Computed values

compound & symmetry & case & method & remark & result \\
\hline
N1 Ta1 & P-62m & oxygen interstitial migration, via kick-out of N by O, along the slowest diffusion direction, in the (001) plane & RPBE + harmonic transition-state theory on rescaled r2SCAN geometries and vibrations & not checked against measurements; a lower path may have been missed & log₁₀ D (D in m²/s) at 100 °C -65.4; log₁₀ D (D in m²/s) at 400 °C -38.8; log₁₀ D (D in m²/s) at 800 °C -26.4; Arrhenius activation energy E$_a$ of diffusion at 400 °C 4.43 eV; log₁₀ of the diffusivity prefactor in m²/s at 400 °C -5.6 \\
Cu(111) (clean surface) & - & full inhibitor layer of (dimethylamino)dimethyl(octyl)silane (bound by SiMe2(nOct)(NMe2) → SiC12H28N* + ½ H2), 1.48 nm² supercell, coverage of 1.3 molecules/nm² & optB88-vdW//r2SCAN+rVV10 & r2SCAN+rVV10 missed its lab check on layers' densities and losses & average reaction energy per molecule -0.84 eV; reaction energy for refilling the vacancy left by the most weakly bound molecule -0.96 eV \\
amorphous SiO2 with 1.4 free OH per nm² & - & ligand transfer O* + PCl3 → O-PCl2* + Cl*, which hands Cl to a top Si atom (originally bonded to 4 O), 1.45 nm² cell & transition-state theory on r2SCAN+rVV10 & not checked against measurements; one patch of a glass that a learned potential made; the site is in a strained three-membered ring; the surface is metastable, as it has a lower form & base-10 logarithm of the forward rate per unoccupied site in s⁻¹, from the gas at 1 Torr, 150 °C -11.4; base-10 logarithm of the forward rate per unoccupied site in s⁻¹, from the gas at 1 Torr, 250 °C -9.1; base-10 logarithm of the forward rate per unoccupied site in s⁻¹, from the gas at 1 Torr, 350 °C -7.5; base-10 logarithm of the forward rate constant in s⁻¹ at 150 °C, with the adsorbed state as the initial state -5.3; base-10 logarithm of the forward rate constant in s⁻¹ at 250 °C, with the adsorbed state as the initial state -2.0; base-10 logarithm of the forward rate constant in s⁻¹ at 350 °C, with the adsorbed state as the initial state 0.1 \\
fcc Cu(111)/hcp Ru(0001) interface with 6.8 O atoms/nm² & - & written bottom/top, 13:12 surface unit cells matched, mismatch strain up to 1.4%, each crystal twisted by 16° from the previous one (close-packed rows) & RPBE & the same calculation in r2SCAN missed its lab check; an idealized interface; the parted faces rebuild; a lower structure may exist & work of separation for the easiest cleavage plane 0.96 J/m2 \\
Mo(110)-(2×1)-O (θ = 1/2, 3-fold hollow sites) & - & surface Mo atom (bonded to O and 10 Mo; 1.2 Å below the surface's top heavy atom; one of 8 alike) & r2SCAN ΔSCF on r2SCAN+rVV10 geometries & - & E$_B$(Mo 3d5/2) (E$_F$ = 0, calibrated to one experimental line) 228.05 eV; Mo 3d5/2 binding energy shift relative to the substrate peak 0.16 eV; Mo 3d5/2 initial-state shift vs. the substrate line 0.25 eV; final-state contribution to the Mo 3d5/2 core-level shift relative to the substrate peak -0.09 eV \\
gas-phase dissociation Si(OMe)⁻ → Si + OCH3⁻ & - & - & ωB97M-V//ωB97X-D3(BJ) & not checked against measurements & ΔE$_{diss}$(0 K) 3.44 eV \\
the gas-phase dissociative electron attachment e⁻ + MoCl(NCMe) → Mo(NCMe)⁻ + Cl & - & NCMe: acetonitrile & PBE0-D3(BJ)//ωB97X-D3(BJ) & not checked against measurements; a ground state's spin is unsure & thermodynamic threshold (T = 0 K) 3.85 eV \\
CHOH* → CH* + OH* step on the Ni/Si-terminated NiSi(010) slab (bulk axes ordered b < a < c) & - & - & r2SCAN+rVV10//rev-vdW-DF2 & not checked against measurements & reaction energy with each species adsorbed separately -1.51 eV \\
low-density a-InGaZnO$_4$ (ρ = 5.24 g/cm³) & - & O atom (bonded to 2 In and 2 Zn; 3.98 Å from the defect) at an O vacancy holding one H (charge -1; as H on metal; the missing O was bonded to 1 In, 2 Ga and 1 Zn; nearest metals Zn at 1.6 Å, In at 2.0 Å, Ga at 2.3 Å, In at 3.2 Å and Ga at 3.4 Å) & r2SCAN & not checked against measurements; a learned potential made the glass; it may ionize in a larger cell; metals trap two of the electrons, and in HSE06 such forms are almost never as stable as charge +1; without the cell's charged background, about 0.2 eV higher per unit of positive charge; with the core hole its sign may differ & O 1s XPS binding energy shift (initial-state approximation) referenced to the mean of all O sites in the defect-free film -0.35 eV; initial-state O 1s core-level shift (CLS) from the same atom's binding energy in the pristine structure -0.46 eV \\
an isolated pair of neutral Mo and Hg atoms & - & lowest electronic state found, spin-unrestricted & scalar-relativistic Hartree-Fock & unlike r2SCAN's & number of excess majority-spin electrons at a distance of 1.6 Å 6 \\
gas-phase ion-pair formation e⁻ + SnCl2(OEt) → SnCl2⁻ + OEt⁺ (rearranged) + e⁻ & - & - & B2GP-PLYP-D3(BJ)//ωB97X-D3(BJ) & not checked against measurements & thermodynamic threshold (T = 0 K) 6.04 eV \\
gas-phase ligand exchange between Ta(CH$_3$)$_3$Cl$_2$ and Si$_2$H$_6$ to form TaH(CH$_3$)$_2$Cl$_2$ and CH$_3$SiH$_2$SiH$_3$ & - & - & ωB97X-D3(BJ) & - & length of the newly formed Ta–H bond in the first product 1.75 Å; Mayer bond order (MBO) of the newly formed Ta–H bond in the first product 0.98; Hirshfeld partial charge on the Ta atom of the first product 0.63 e; r_Si–C (new bond in product 2) 1.88 Å; BO_Mayer(Si–C) of the new bond in product 2 1.11; Hirshfeld charge of the reaction-site Si atom in the second product 0.23 e \\
beta-MgPd$_3$ & Pm-3m & - & r2SCAN & not checked against measurements & Mg-s fraction of the projected DOS at the Fermi energy 5 %; Mg p contribution to the projected density of states at the Fermi level 1 %; Pd-s fraction of the projected DOS at the Fermi energy 6 %; Pd p contribution to the projected density of states at the Fermi level 3 %; PDOS_Pd-d(E$_F$)/ΣPDOS(E$_F$) 86 % \\
Co(0001) (clean surface) & - & reaction [C6H5N]H* + Hf(NMe2)4 → [C6H5N]Hf(NMe2)3* + HNMe2 (Hf(NMe2)4 = tetrakis(dimethylamido)hafnium) at a full inhibitor layer of aniline (bound by aniline → C6H6N* + ½ H2; 2.0 per nm²), surface cell area 1.47 nm² & r2SCAN+rVV10 & an unconfirmed saddle & shorter of the two H-N distances involved in the reaction at the transition state 1.30 Å; longer reacting H–N bond distance at the saddle point 1.31 Å; shorter of the two Hf-N distances involved in the reaction at the transition state 2.23 Å; longer reacting Hf–N bond distance at the saddle point 2.36 Å \\
ring fragment cyclo[CH(SiH$_3$)CHCHCHCH] bound to the Si-terminated (111) surface of C54-type TiSi$_2$ & - & - & r2SCAN+rVV10//rev-vdW-DF2 & the same calculation in rev-vdW-DF2 missed its lab check on binding energies; some starts fell apart, so it may be short-lived & G$_{ads}$ (harmonic), 10 Pa, 200 °C 0.60 eV; G$_{ads}$ (harmonic), 10 Pa, 300 °C 0.86 eV; G$_{ads}$ (harmonic), 10 Pa, 400 °C 1.11 eV \\
rutile TiO2 & P42/mnm & Ca on Ti's site, with the pure elements as reservoirs & r2SCAN with HSE06 band edges & not checked against measurements & formation energy with the Fermi level at midgap 3.40 eV; energetically most favorable charge state, Fermi level halfway between VBM and CBM -2 e \\
gaseous SnHBr3⁺ & - & doublet, cation of: tribromohydridotin & ωB97X-D3(BJ) & - & interatomic distance d(Sn-H) 1.674 Å; shortest central atom–ligand distance d(Sn–Br) 2.371 Å; longest Sn(center)–Br(ligand) distance 2.504 Å; smallest Br–Sn–Br bond angle 71 degrees; largest bromine–tin–bromine bond angle 111 degrees; minimum Br-Sn-H angle 114 degrees \\
amorphous HfO2 with 6.7 OH per nm² & - & reaction O-H* + Hf(NMe2)4 → O-Hf(NMe2)3* + HNMe2 (Hf(NMe2)4 = tetrakis(dimethylamido)hafnium) at a full inhibitor layer of pivalic acid (bound by tBuCOOH + OH* → C5H9O2* + H2O; 3.3 per nm²), less one molecule per cell,, 1.19 nm² cell, gas at 10 Pa & transition-state theory on rev-vdW-DF2//r2SCAN+rVV10 & not checked against measurements; one patch of a glass that a learned potential made; with estimated vibrations & Arrhenius activation energy for reaction from the adsorbed state (250 °C) 1.01 eV; log10 of the first-order rate constant for reaction of the adsorbed species, in s⁻¹, at 250 °C -1.9; log10 k$_r$ (reverse reaction, k$_r$ in s⁻¹) at 250 °C 10.3; log10 of the probability of reaction per gas-surface collision at 250 °C -14.1 \\
a-InGaZnO (In:Ga:Zn = 5:1:3) & - & O atom (neighbours Ga at 1.86 Å (which has 4 O), Zn at 1.90 Å (4 O), Zn at 1.94 Å (4 O)), quenched sample no. 2, free of defects, convolved with a 1 eV broadening function, energies calibrated on the observed peak of ZnO & LAK with a full core hole on r2SCAN geometries & not checked against measurements; a learned potential made the glass & σ$_{peak}$ (O K-edge absorption, 1st of 3 peaks) 0.99 Mb; oxygen K-edge photoabsorption cross section at peak 2 of 3 0.97 Mb; oxygen K-edge X-ray absorption cross section at peak 3 of 3 0.41 Mb \\
adsorbate-free Cu(111) against model SiOCH (methylated a-SiO$_2$, 2.8 Si-bound CH$_3$ and 1.4 OH per square nanometre) & - & initial uptake of TaCl5 with no inhibitor, precursor partial pressure 10 Pa & transition-state theory on r2SCAN+rVV10 (no better than guessing on published processes) & this method missed its lab check on sticking probabilities; first steps on ideal surfaces, not a film's selectivity; one patch of a glass that a learned potential made; the limits are for a further step that takes 1 s or no time; the slab may have a lower form; this approach missed its lab check on selectivity & log10 uptake-rate ratio, Cu(111) over SiOCH, at 400 °C (lower bound) -0.2; log10 uptake-rate ratio, Cu(111) over SiOCH, at 550 °C (lower bound) -2.3; upper estimate of log10 of the uptake rate on Cu(111) relative to SiOCH at 400 °C 2.0; upper estimate of log10 of the uptake rate on Cu(111) relative to SiOCH at 550 °C 2.5 \\
C & Fd-3m & Sn on C's site, neutral & r2SCAN & - & isotropic on-site force constant of Sn 53.8 eV/Å² \\
gas-phase dissociation SnCl3(OEt) → SnCl3 + OEt & - & - & B2GP-PLYP-D3(BJ)//ωB97X-D3(BJ) & not checked against measurements; a structure keeps a stray imaginary mode & bond strength (BDE, 0 K) 3.11 eV \\
reaction IrI(CO)$_2$(g) + e⁻ → IrI(CO)(g) + CO⁺(g) + 2e⁻ & - & - & B2GP-PLYP-D3(BJ)//ωB97X-D3(BJ) & not checked against measurements; includes a large, rough spin-orbit shift; a ground state's spin is unsure & thermodynamic threshold (T = 0 K) 16.85 eV \\
gas-phase dissociation SiH2MeCl → SiH2Cl + CH3 & - & - & r2SCAN-D4//ωB97X-D3(BJ) & not checked against measurements & bond strength (BDE, 0 K) 3.57 eV \\